Relaxed structures from a DFT study of the reaction Zn-O-H* + SiCl4 → Zn-O-SiCl3* + HCl (next cycle's ligand exchange; following O-H* + ZnMe2 → O-ZnMe* + CH4 and then O-ZnMe* + H2O → O-Zn(OH)* + CH4; the grafted Zn is bonded to one O and one OH of the surface) on α-cristobalite SiO2(101) with 4.9 single silanols per nm²

They can include metastable forms, forms that only their symmetry keeps from distorting, and reference structures, such as a clean host or a free molecule. Many lattices were held, and may come from another functional. Learned potentials proposed many of the starting structures, and made any amorphous part.

A slab (4 Cl, 16 H, 65 O, 33 Si and 1 Zn atoms), relaxed in r2SCAN+rVV10 with the first 40 atoms held:
119
Lattice="12.8567 0 0 -2.0524 12.6918 0 0 0 27.5" pbc="T T F"
H 7.08 2.814 6
H 3.353 5.987 6
H -0.375 9.16 6
H 8.755 12.333 6
H 1.73 0.184 6.474
H 10.859 3.357 6.474
H 7.132 6.53 6.474
H 3.405 9.703 6.474
O 5.86 1.102 7.332
O 2.133 4.275 7.332
O 11.262 7.448 7.332
O 7.535 10.621 7.332
Si 6.589 2.542 7.355
Si 2.862 5.715 7.355
Si -0.866 8.888 7.355
Si 8.264 12.061 7.355
Si 2.254 0.294 7.843
O 9.266 0.518 7.774
Si 11.383 3.467 7.843
O 5.539 3.691 7.774
Si 7.656 6.64 7.843
O 1.812 6.864 7.774
Si 3.929 9.813 7.843
O 10.942 10.037 7.774
O 0 2.816 7.898
O 9.129 5.989 7.898
O 5.402 9.162 7.898
O 1.675 12.335 7.898
Si 5.232 0.017 8.345
O 2.383 1.84 8.29
Si 1.505 3.19 8.345
O 11.512 5.013 8.29
Si 10.634 6.363 8.345
O 7.785 8.186 8.29
Si 6.907 9.536 8.345
O 4.058 11.358 8.29
O 7.806 2.577 8.414
O 4.078 5.75 8.414
O 0.351 8.923 8.414
O 9.48 12.096 8.414
Si 9.108 1.719 8.851
O 10.408 2.677 8.868
Si 5.38 4.895 8.853
O 6.681 5.852 8.864
Si 1.649 8.063 8.851
O 2.953 9.02 8.865
Si 10.779 11.236 8.855
O -0.775 12.193 8.866
O 5.227 0.649 9.839
O 1.519 3.829 9.824
O 10.653 7.011 9.822
O 6.937 10.193 9.818
O 1.451 7.455 10.332
O 10.568 10.652 10.345
O 8.928 1.137 10.351
O 5.212 4.327 10.356
O 9.198 5.358 11.243
O 5.456 8.535 11.207
Si 4.529 0.436 11.279
O 0.065 2.172 11.256
Si 0.846 3.593 11.267
Si 9.983 6.775 11.265
Si 6.261 9.935 11.251
O 1.688 11.724 11.292
O -0.178 4.804 11.59
O 8.962 7.981 11.6
O 5.237 11.146 11.587
O 3.572 1.674 11.661
Si 9.413 1.366 11.881
Si 5.679 4.567 11.891
Si 1.932 7.703 11.859
Si 11.069 10.851 11.876
O 3.407 7.09 12.101
O -0.334 10.202 12.091
O 10.871 0.746 12.16
O 9.517 2.931 12.245
O 7.144 3.947 12.171
O 5.805 6.139 12.243
O 2.058 9.27 12.183
O -1.66 12.421 12.234
O 5.714 0.422 12.418
Si 12.431 1.11 12.388
O 2 3.635 12.395
Si 8.697 4.315 12.385
O 11.142 6.795 12.394
Si 4.942 7.497 12.351
O 7.404 9.961 12.392
Si 1.199 10.629 12.416
Si -0.39 5.931 12.737
Si 5.028 12.284 12.701
O 8.331 0.594 12.823
Si 3.338 2.818 12.805
O 4.617 3.81 12.838
O 0.889 6.918 12.821
Si 8.731 9.102 12.751
O 9.999 10.097 12.836
O 5.154 8.22 13.804
O -0.186 1.763 13.859
O 8.957 4.973 13.853
O 1.42 11.183 13.886
H 0.716 1.715 14.209
H 9.875 4.948 14.163
O -0.743 5.226 14.164
H 6.048 8.14 14.172
O 8.361 8.391 14.168
H 4.86 10.631 14.245
O 4.679 11.581 14.161
O 3.028 2.188 14.252
H -0.264 4.424 14.403
H 8.796 7.559 14.388
Zn 2.606 12.314 14.616
H 3.78 1.935 14.869
Cl 2.924 5.743 15.141
Cl 6.19 5.252 15.551
O 4.894 1.083 15.655
H 5.799 1.397 15.737
Si 4.41 5.51 16.487
Cl 4.034 3.894 17.635
Cl 4.522 7.169 17.641

A slab (3 Cl, 15 H, 65 O, 33 Si and 1 Zn atoms), relaxed in r2SCAN+rVV10 with the first 40 atoms held:
117
Lattice="12.8567 0 0 -2.0524 12.6918 0 0 0 27.5" pbc="T T F"
H 7.08 2.814 6
H 3.353 5.987 6
H -0.375 9.16 6
H 8.755 12.333 6
H 1.73 0.184 6.474
H 10.859 3.357 6.474
H 7.132 6.53 6.474
H 3.405 9.703 6.474
O 5.86 1.102 7.332
O 2.133 4.275 7.332
O 11.262 7.448 7.332
O 7.535 10.621 7.332
Si 6.589 2.542 7.355
Si 2.862 5.715 7.355
Si -0.866 8.888 7.355
Si 8.264 12.061 7.355
Si 2.254 0.294 7.843
O 9.266 0.518 7.774
Si 11.383 3.467 7.843
O 5.539 3.691 7.774
Si 7.656 6.64 7.843
O 1.812 6.864 7.774
Si 3.929 9.813 7.843
O 10.942 10.037 7.774
O 0 2.816 7.898
O 9.129 5.989 7.898
O 5.402 9.162 7.898
O 1.675 12.335 7.898
Si 5.232 0.017 8.345
O 2.383 1.84 8.29
Si 1.505 3.19 8.345
O 11.512 5.013 8.29
Si 10.634 6.363 8.345
O 7.785 8.186 8.29
Si 6.907 9.536 8.345
O 4.058 11.358 8.29
O 7.806 2.577 8.414
O 4.078 5.75 8.414
O 0.351 8.923 8.414
O 9.48 12.096 8.414
Si 9.108 1.721 8.851
O 10.409 2.676 8.867
Si 5.379 4.895 8.855
O 6.682 5.849 8.865
Si 1.649 8.063 8.853
O 2.953 9.021 8.865
Si 10.778 11.236 8.856
O -0.774 12.192 8.866
O 5.234 0.635 9.847
O 1.52 3.829 9.823
O 10.657 7.012 9.82
O 6.936 10.188 9.819
O 1.456 7.458 10.336
O 10.563 10.655 10.346
O 8.923 1.15 10.353
O 5.196 4.34 10.363
O 0.082 2.151 11.246
O 9.213 5.329 11.221
O 5.456 8.507 11.19
Si 6.256 9.911 11.245
Si 4.529 0.413 11.281
Si 0.848 3.58 11.264
Si 9.984 6.756 11.258
O 1.681 11.705 11.287
O -0.183 4.78 11.593
O 8.95 7.952 11.592
O 5.219 11.113 11.582
O 3.582 1.659 11.658
Si 9.409 1.362 11.884
Si 5.675 4.564 11.897
Si 1.924 7.692 11.871
Si 11.055 10.839 11.882
O 10.872 0.747 12.145
O 7.142 3.945 12.144
O 3.401 7.083 12.12
O -0.346 10.192 12.094
O 2.044 9.259 12.208
O 9.503 2.919 12.285
O 5.796 6.13 12.281
O -1.671 12.407 12.257
O 5.703 0.384 12.437
Si 12.429 1.104 12.385
O 2.007 3.623 12.387
Si 8.692 4.313 12.381
O 11.141 6.782 12.387
Si 4.937 7.493 12.356
O 7.395 9.935 12.389
Si 1.185 10.62 12.42
Si -0.398 5.91 12.74
Si 8.722 9.07 12.746
Si 5.032 12.256 12.694
O 8.338 0.552 12.803
Si 3.342 2.807 12.794
O 4.62 3.797 12.85
O 0.881 6.896 12.822
O 9.985 10.073 12.831
O -0.195 1.781 13.847
O 8.936 5.027 13.826
O 5.154 8.25 13.791
O 1.398 11.202 13.883
H 0.696 1.703 14.219
O 3.007 2.162 14.235
H 9.84 4.973 14.172
O -0.76 5.198 14.159
H 6.045 8.17 14.163
O 8.359 8.345 14.158
O 4.68 11.544 14.154
H 8.722 7.465 14.315
H 4.886 10.6 14.25
H -0.334 4.357 14.364
Zn 2.683 12.244 14.586
H 3.73 1.93 14.86
O 4.989 1.034 15.621
Cl 7.66 2.405 15.581
Si 6.145 1.512 16.606
Cl 4.864 12.618 17.629
Cl 5.404 2.859 17.93

A slab (3 Cl, 15 H, 65 O, 33 Si and 1 Zn atoms), relaxed in r2SCAN+rVV10 with the first 40 atoms held:
117
Lattice="12.8567 0 0 -2.0524 12.6918 0 0 0 27.5" pbc="T T F"
H 7.08 2.814 6
H 3.353 5.987 6
H -0.375 9.16 6
H 8.755 12.333 6
H 1.73 0.184 6.474
H 10.859 3.357 6.474
H 7.132 6.53 6.474
H 3.405 9.703 6.474
O 5.86 1.102 7.332
O 2.133 4.275 7.332
O 11.262 7.448 7.332
O 7.535 10.621 7.332
Si 6.589 2.542 7.355
Si 2.862 5.715 7.355
Si -0.866 8.888 7.355
Si 8.264 12.061 7.355
Si 2.254 0.294 7.843
O 9.266 0.518 7.774
Si 11.383 3.467 7.843
O 5.539 3.691 7.774
Si 7.656 6.64 7.843
O 1.812 6.864 7.774
Si 3.929 9.813 7.843
O 10.942 10.037 7.774
O 0 2.816 7.898
O 9.129 5.989 7.898
O 5.402 9.162 7.898
O 1.675 12.335 7.898
Si 5.232 0.017 8.345
O 2.383 1.84 8.29
Si 1.505 3.19 8.345
O 11.512 5.013 8.29
Si 10.634 6.363 8.345
O 7.785 8.186 8.29
Si 6.907 9.536 8.345
O 4.058 11.358 8.29
O 7.806 2.577 8.414
O 4.078 5.75 8.414
O 0.351 8.923 8.414
O 9.48 12.096 8.414
Si 9.108 1.721 8.851
O 10.409 2.676 8.867
Si 5.379 4.895 8.855
O 6.682 5.849 8.865
Si 1.649 8.063 8.853
O 2.953 9.021 8.865
Si 10.778 11.236 8.856
O -0.775 12.192 8.865
O 5.234 0.636 9.846
O 1.52 3.827 9.825
O 10.657 7.012 9.82
O 6.936 10.19 9.818
O 1.457 7.458 10.337
O 10.561 10.654 10.345
O 8.922 1.151 10.353
O 5.196 4.34 10.362
O 0.08 2.151 11.249
O 9.214 5.329 11.221
O 5.456 8.508 11.19
Si 6.256 9.912 11.245
Si 4.528 0.414 11.279
Si 0.848 3.579 11.267
Si 9.985 6.756 11.258
O 1.68 11.706 11.283
O -0.181 4.781 11.595
O 8.95 7.952 11.592
O 5.221 11.115 11.583
O 3.581 1.66 11.656
Si 9.408 1.362 11.884
Si 5.675 4.564 11.896
Si 1.925 7.694 11.872
Si 11.054 10.838 11.881
O 10.87 0.745 12.144
O 7.143 3.945 12.142
O 3.402 7.086 12.122
O -0.347 10.19 12.09
O 2.045 9.261 12.208
O 9.504 2.919 12.285
O 5.798 6.13 12.279
O -1.672 12.405 12.256
O 5.701 0.386 12.436
Si 12.427 1.101 12.385
O 2.006 3.62 12.391
Si 8.692 4.313 12.38
O 11.142 6.783 12.387
Si 4.939 7.494 12.356
O 7.396 9.936 12.389
Si 1.183 10.622 12.418
Si -0.396 5.912 12.74
Si 8.721 9.07 12.746
Si 5.03 12.258 12.694
O 8.335 0.556 12.804
Si 3.344 2.806 12.794
O 4.621 3.797 12.848
O 0.882 6.899 12.823
O 9.985 10.072 12.831
O -0.199 1.774 13.849
O 8.933 5.026 13.826
O 5.158 8.249 13.791
O 1.392 11.207 13.879
H 0.689 1.691 14.225
O 3.019 2.157 14.235
H 9.835 4.971 14.175
O -0.758 5.203 14.162
H 6.053 8.174 14.158
O 8.356 8.345 14.157
O 4.675 11.547 14.154
H 8.718 7.464 14.314
H 4.887 10.606 14.257
H -0.324 4.368 14.373
Zn 2.677 12.249 14.583
H 3.741 1.935 14.863
O 4.996 1.025 15.634
Cl 7.65 2.427 15.629
Si 6.157 1.47 16.628
Cl 4.903 12.541 17.575
Cl 5.415 2.744 18.021

A slab (3 Cl, 15 H, 65 O, 33 Si and 1 Zn atoms), relaxed in r2SCAN+rVV10 with the first 40 atoms held:
117
Lattice="12.8567 0 0 -2.0524 12.6918 0 0 0 27.5" pbc="T T F"
H 7.08 2.814 6
H 3.353 5.987 6
H -0.375 9.16 6
H 8.755 12.333 6
H 1.73 0.184 6.474
H 10.859 3.357 6.474
H 7.132 6.53 6.474
H 3.405 9.703 6.474
O 5.86 1.102 7.332
O 2.133 4.275 7.332
O 11.262 7.448 7.332
O 7.535 10.621 7.332
Si 6.589 2.542 7.355
Si 2.862 5.715 7.355
Si -0.866 8.888 7.355
Si 8.264 12.061 7.355
Si 2.254 0.294 7.843
O 9.266 0.518 7.774
Si 11.383 3.467 7.843
O 5.539 3.691 7.774
Si 7.656 6.64 7.843
O 1.812 6.864 7.774
Si 3.929 9.813 7.843
O 10.942 10.037 7.774
O 0 2.816 7.898
O 9.129 5.989 7.898
O 5.402 9.162 7.898
O 1.675 12.335 7.898
Si 5.232 0.017 8.345
O 2.383 1.84 8.29
Si 1.505 3.19 8.345
O 11.512 5.013 8.29
Si 10.634 6.363 8.345
O 7.785 8.186 8.29
Si 6.907 9.536 8.345
O 4.058 11.358 8.29
O 7.806 2.577 8.414
O 4.078 5.75 8.414
O 0.351 8.923 8.414
O 9.48 12.096 8.414
Si 5.373 4.894 8.849
Si 9.107 1.723 8.85
O 10.41 2.675 8.868
O 6.683 5.842 8.868
Si 1.652 8.064 8.852
O 2.954 9.023 8.864
Si 10.78 11.236 8.857
O -0.774 12.193 8.865
O 5.254 0.638 9.844
O 1.523 3.833 9.821
O 10.662 6.969 9.841
O 6.945 10.188 9.82
O 5.134 4.327 10.341
O 1.474 7.466 10.338
O 8.912 1.163 10.355
O 10.577 10.663 10.353
O 0.104 2.14 11.235
O 5.538 8.444 11.185
Si 4.556 0.392 11.276
Si 0.866 3.573 11.267
O 9.245 5.311 11.315
Si 10.041 6.725 11.308
Si 6.294 9.87 11.253
O 1.718 11.681 11.265
O -0.163 4.764 11.621
O 9.015 7.934 11.632
O 5.222 11.037 11.614
O 3.598 1.622 11.666
Si 9.412 1.336 11.885
Si 5.67 4.506 11.856
Si 1.967 7.693 11.866
Si 11.086 10.845 11.885
O 7.129 3.831 11.983
O 10.884 0.73 12.101
O 3.447 7.074 12.09
O -0.313 10.196 12.086
O 2.09 9.258 12.217
O 5.83 6.06 12.272
Si 4.99 7.439 12.344
O -1.648 12.412 12.269
O 5.732 0.351 12.433
Si 12.434 1.1 12.37
O 9.479 2.878 12.359
O 2.037 3.596 12.377
Si 8.636 4.26 12.381
O 11.201 6.746 12.429
O 7.439 9.914 12.389
Si 1.22 10.615 12.414
Si 5.048 12.204 12.701
O 8.368 0.483 12.794
Si 3.358 2.775 12.794
Si -0.319 5.89 12.789
O 0.932 6.912 12.823
Si 8.772 9.066 12.764
O 10.026 10.079 12.844
O 4.65 3.748 12.853
O -0.254 1.795 13.833
O 8.732 5.001 13.827
O 5.208 8.181 13.785
O 1.429 11.221 13.87
H 6.107 8.121 14.144
H 0.629 1.776 14.226
O 3.03 2.126 14.237
O -0.45 5.198 14.241
O 8.409 8.365 14.188
O 4.693 11.528 14.178
H -0.622 4.25 14.273
H 4.87 10.579 14.277
H 8.854 7.533 14.392
H 8.46 4.489 14.598
Zn 2.689 12.292 14.569
H 3.757 1.958 14.872
Cl 7.883 2.198 15.529
O 5.082 1.071 15.595
Si 6.195 1.65 16.565
Cl 5.493 3.308 17.496
Cl 6.781 0.281 17.946

A slab (3 Cl, 15 H, 65 O, 33 Si and 1 Zn atoms), relaxed in r2SCAN+rVV10 with the first 40 atoms held:
117
Lattice="12.8567 0 0 -2.0524 12.6918 0 0 0 27.5" pbc="T T F"
H 7.08 2.814 6
H 3.353 5.987 6
H -0.375 9.16 6
H 8.755 12.333 6
H 1.73 0.184 6.474
H 10.859 3.357 6.474
H 7.132 6.53 6.474
H 3.405 9.703 6.474
O 5.86 1.102 7.332
O 2.133 4.275 7.332
O 11.262 7.448 7.332
O 7.535 10.621 7.332
Si 6.589 2.542 7.355
Si 2.862 5.715 7.355
Si -0.866 8.888 7.355
Si 8.264 12.061 7.355
Si 2.254 0.294 7.843
O 9.266 0.518 7.774
Si 11.383 3.467 7.843
O 5.539 3.691 7.774
Si 7.656 6.64 7.843
O 1.812 6.864 7.774
Si 3.929 9.813 7.843
O 10.942 10.037 7.774
O 0 2.816 7.898
O 9.129 5.989 7.898
O 5.402 9.162 7.898
O 1.675 12.335 7.898
Si 5.232 0.017 8.345
O 2.383 1.84 8.29
Si 1.505 3.19 8.345
O 11.512 5.013 8.29
Si 10.634 6.363 8.345
O 7.785 8.186 8.29
Si 6.907 9.536 8.345
O 4.058 11.358 8.29
O 7.806 2.577 8.414
O 4.078 5.75 8.414
O 0.351 8.923 8.414
O 9.48 12.096 8.414
Si 9.104 1.719 8.845
Si 5.38 4.897 8.848
O 10.41 2.67 8.867
O 6.682 5.849 8.867
Si 1.648 8.066 8.859
O 2.955 9.017 8.865
Si 10.775 11.237 8.852
O -0.774 12.192 8.867
O 10.649 7.007 9.825
O 6.938 10.17 9.825
O 5.305 0.621 9.851
O 1.544 3.78 9.851
O 8.874 1.132 10.329
O 5.191 4.327 10.347
O 10.529 10.672 10.34
O 1.437 7.5 10.356
O 9.258 5.314 11.25
O 5.472 8.508 11.248
O 1.773 11.593 11.186
Si 4.606 0.302 11.262
O 0.063 2.13 11.281
Si 0.882 3.525 11.298
Si 10.012 6.749 11.284
Si 6.292 9.903 11.273
O 3.607 1.526 11.627
O -0.106 4.744 11.645
O 5.272 11.118 11.607
O 8.979 7.932 11.653
Si 9.383 1.33 11.849
Si 5.709 4.54 11.867
Si 1.937 7.686 11.89
Si 11.067 10.827 11.859
O 10.832 0.64 12.034
O -0.326 10.174 11.963
O 7.17 3.899 12.079
O 3.413 7.049 12.055
O 9.551 2.886 12.232
O 5.798 6.091 12.289
O 2.048 9.235 12.322
O -1.678 12.389 12.288
Si 12.362 1.052 12.353
O 2.05 3.478 12.433
Si 8.717 4.268 12.368
O 11.197 6.754 12.382
Si 4.942 7.459 12.372
O 7.446 9.908 12.396
Si 1.181 10.611 12.372
O 5.69 0.274 12.505
Si 3.43 2.701 12.712
O 8.305 0.603 12.813
O 4.655 3.734 12.804
Si -0.355 5.887 12.772
Si 8.775 9.068 12.802
O 10.047 10.061 12.844
Si 5.074 12.195 12.786
O 0.923 6.87 12.853
O 12.518 1.795 13.802
O 1.249 11.349 13.774
O 8.859 4.898 13.851
O 5.198 8.062 13.857
H 4.959 8.978 14.05
O 3.38 1.891 14.163
H 9.74 5.133 14.169
O -0.699 5.172 14.193
O 4.952 11.377 14.177
H -0.415 4.257 14.299
O 8.62 8.437 14.278
Zn 4.298 0.006 14.437
H 7.801 7.968 14.47
H 12.367 1.262 14.587
H 3.49 2.412 14.98
H 4.68 11.881 14.969
Cl 7.197 2.867 15.614
O 5.544 0.36 15.755
Si 5.939 1.63 16.614
Cl 4.247 2.745 17.062
Cl 6.783 1.099 18.375

A slab (3 Cl, 15 H, 65 O, 33 Si and 1 Zn atoms), relaxed in r2SCAN+rVV10 with the first 40 atoms held:
117
Lattice="12.8567 0 0 -2.0524 12.6918 0 0 0 27.5" pbc="T T F"
H 7.08 2.814 6
H 3.353 5.987 6
H -0.375 9.16 6
H 8.755 12.333 6
H 1.73 0.184 6.474
H 10.859 3.357 6.474
H 7.132 6.53 6.474
H 3.405 9.703 6.474
O 5.86 1.102 7.332
O 2.133 4.275 7.332
O 11.262 7.448 7.332
O 7.535 10.621 7.332
Si 6.589 2.542 7.355
Si 2.862 5.715 7.355
Si -0.866 8.888 7.355
Si 8.264 12.061 7.355
Si 2.254 0.294 7.843
O 9.266 0.518 7.774
Si 11.383 3.467 7.843
O 5.539 3.691 7.774
Si 7.656 6.64 7.843
O 1.812 6.864 7.774
Si 3.929 9.813 7.843
O 10.942 10.037 7.774
O 0 2.816 7.898
O 9.129 5.989 7.898
O 5.402 9.162 7.898
O 1.675 12.335 7.898
Si 5.232 0.017 8.345
O 2.383 1.84 8.29
Si 1.505 3.19 8.345
O 11.512 5.013 8.29
Si 10.634 6.363 8.345
O 7.785 8.186 8.29
Si 6.907 9.536 8.345
O 4.058 11.358 8.29
O 7.806 2.577 8.414
O 4.078 5.75 8.414
O 0.351 8.923 8.414
O 9.48 12.096 8.414
Si 9.109 1.721 8.851
O 10.409 2.676 8.867
Si 5.379 4.895 8.855
O 6.682 5.849 8.865
Si 1.649 8.063 8.853
O 2.952 9.021 8.865
Si 10.778 11.236 8.855
O -0.775 12.192 8.866
O 5.234 0.635 9.846
O 1.518 3.828 9.824
O 10.656 7.013 9.819
O 6.936 10.188 9.819
O 1.458 7.457 10.336
O 10.562 10.655 10.345
O 8.923 1.15 10.353
O 5.195 4.342 10.363
O 9.209 5.335 11.219
O 5.452 8.51 11.192
Si 6.254 9.914 11.244
Si 4.526 0.416 11.279
O 0.074 2.157 11.251
Si 0.845 3.583 11.266
Si 9.981 6.76 11.257
O 1.674 11.71 11.285
O -0.182 4.787 11.595
O 8.949 7.958 11.59
O 5.22 11.119 11.577
O 3.582 1.665 11.653
Si 9.406 1.365 11.885
Si 5.672 4.566 11.898
Si 1.922 7.696 11.871
Si 11.052 10.842 11.881
O 7.14 3.949 12.144
O 3.399 7.088 12.128
O -0.35 10.194 12.095
O 10.868 0.75 12.152
O 2.043 9.264 12.202
O 9.501 2.924 12.28
O 5.793 6.133 12.282
O -1.674 12.41 12.253
O 5.699 0.386 12.436
Si 12.426 1.106 12.388
O 2.005 3.625 12.389
Si 8.69 4.318 12.379
O 11.137 6.786 12.388
Si 4.935 7.497 12.359
O 7.392 9.939 12.389
Si 1.181 10.624 12.418
Si -0.4 5.917 12.741
Si 8.719 9.075 12.745
Si 5.028 12.259 12.691
O 8.332 0.559 12.804
Si 3.341 2.808 12.793
O 0.877 6.905 12.823
O 9.981 10.079 12.831
O 4.618 3.799 12.851
O 8.935 5.029 13.824
O 5.157 8.254 13.793
O -0.194 1.776 13.852
O 1.397 11.203 13.881
O 4.676 11.541 14.149
H 0.699 1.699 14.219
O 3.01 2.156 14.231
H 9.839 4.975 14.17
O -0.762 5.209 14.162
H 6.052 8.179 14.158
O 8.354 8.35 14.156
H 4.878 10.594 14.238
H 8.726 7.475 14.32
H -0.322 4.38 14.38
Zn 2.683 12.243 14.585
H 3.73 1.923 14.859
O 4.981 1.022 15.636
Cl 7.6 2.486 15.558
Si 6.141 1.524 16.604
Cl 4.939 12.649 17.591
Cl 5.38 2.825 17.961
